Computed values

Calculations on B2 lithium fluoride (under 6 GPa) with DFT-LDA (remark: doubtful: it includes the strain energy of another functional's geometry) yield an enthalpy relative to the rocksalt structure of 293.5 meV/atom.
With DFT (PBEsol), we obtain for BaSe (P63/mmc) (at 0.5 GPa, started as P63/mmc) (remark: doubtful: it includes the strain energy of another functional's geometry) an enthalpy relative to the rocksalt structure of 55.90 meV/atom.
With DFT (r2SCAN), we obtain for germanium(II) sulfide (P6₃mc, No. 186) (under 2 GPa) an enthalpy relative to the rocksalt structure of 190.5 meV/atom.
Calculations on lanthanum monoarsenide (F4̄3m, No. 216) (under 1 GPa) with DFT-LDA yield an enthalpy relative to the rocksalt structure of 651.0 meV/atom.